DFT results

We ran DFT-r2SCAN on an O_{Se}-v_{Se} pair in 2H-WSe2 (space group No. 194) (2H polytype, at the measured lattice, charge -1, Cs but nearly C3v symmetry, atom: the defect's O, with 3 W as neighbours) and found that its on-site force constant (stiffest axis, with all other atoms held) is 17.5 eV/Å², its on-site force constant (middle axis, with all other atoms held) is 13.7 eV/Å² and its on-site force constant (softest axis, with all other atoms held) is 12.9 eV/Å².